First-principles data

formula  case  method  remark  electric quadrupole coupling constant C_Q of the O-17 nucleus [MHz]
amorphous InGaZnO4  O atom (bonded to 1 Ga and 3 Zn at 1.85 to 2.13 Å), defect-free, quenched sample 6  r2SCAN with semicore states  such values missed their lab check; a learned potential made the glass  -2.73